Calculated properties

| Crystal | Symmetry | Case | Theory | Remark | Result |
|---|---|---|---|---|---|
| TaTiSi2 | R-3m | (11-20) surface, 5.4 Å film | r²SCAN | - | near-Fermi-level density of states (DOS, window half-width ≈ 0.2 eV) 0.809 states/eV per atom |
| Au2RhSr8 | C2/m | (110) facet, 7.6 Å film | BEEF-vdW | - | near-Fermi-level density of states (DOS, window half-width ≈ 0.2 eV) 0.625 states/eV per atom |
| Mn2NPY | Cmcm | (100) facet, 3.6 Å film | r2SCAN+rVV10 | doubtful | near-Fermi-level density of states (DOS, window half-width ≈ 0.2 eV) 0.328 states/eV per atom |
| VTa2NbC4 | R3m | (11-20) surface, 6.2 Å film | HISS | - | near-Fermi-level density of states (DOS, window half-width ≈ 0.2 eV) 0.306 states/eV per atom |
| NbTaTi3 | - | (110) surface slab, about 10 Å thick (on the ordered crystal's own axes), with Sc for the outermost Nb | GGA-PBEsol | - | near-Fermi-level density of states (DOS, window half-width ≈ 0.2 eV) 1.604 states/eV per atom |
| NSc3Si | P4/mbm | (100) facet, 12.1 Å film | r²SCAN | - | near-Fermi-level density of states (DOS, window half-width ≈ 0.2 eV) 0.839 states/eV per atom |
| MgO3Zn2 | - | (10-10) surface slab, about 10 Å thick ({211} on the underlying cubic axes), with Cu for the outermost Zn | GGA-PBEsol | - | near-Fermi-level density of states (DOS, window half-width ≈ 0.2 eV) 0.380 states/eV per atom; spin polarisation in the vicinity of the Fermi level -61.72 %; largest atomic spin magnetic moment 0.335 μB |
| Cu3Si | - | (0001) surface slab, about 8 Å thick, with Au for the outermost Cu | HSE | - | near-Fermi-level density of states (DOS, window half-width ≈ 0.2 eV) 0.275 states/eV per atom |
| Ta8Pd | - | (100) film, about 10 Å thick | HSE | - | near-Fermi-level density of states (DOS, window half-width ≈ 0.2 eV) 0.713 states/eV per atom |
| In3MgSr | I-4m2 | (100) facet, 4.7 Å film | SCAN+rVV10 | doubtful | near-Fermi-level density of states (DOS, window half-width ≈ 0.2 eV) 0.380 states/eV per atom |
| Sn2YZn | P4/nmm | (100) facet, 8.6 Å film | rVV10 | - | near-Fermi-level density of states (DOS, window half-width ≈ 0.2 eV) 0.461 states/eV per atom |
| HfZr2Cu | P4/mmm | (110) surface, 11.1 Å film | r2SCAN+D3(BJ)-ATM+SOC | - | near-Fermi-level density of states (DOS, window half-width ≈ 0.2 eV) 1.187 states/eV per atom |
| Ti2RuB2 | P4/mbm | (100) surface, 8.7 Å film | mBEEF | - | near-Fermi-level density of states (DOS, window half-width ≈ 0.2 eV) 0.681 states/eV per atom |
| UPtAl | P-62m | (10-10) surface, 5.9 Å film | LDA | - | near-Fermi-level density of states (DOS, window half-width ≈ 0.2 eV) 3.006 states/eV per atom; spin polarisation in the vicinity of the Fermi level 66.99 %; largest atomic spin magnetic moment 2.246 μB |
| WRh | - | (110) film, about 8 Å thick ({100} on the underlying cubic axes), with Ir for the outermost Rh | GGA-PBEsol | - | near-Fermi-level density of states (DOS, window half-width ≈ 0.2 eV) 1.012 states/eV per atom |
| TaMo10 | C2/m | (100) surface, 5.6 Å film | r²SCAN | - | near-Fermi-level density of states (DOS, window half-width ≈ 0.2 eV) 1.048 states/eV per atom |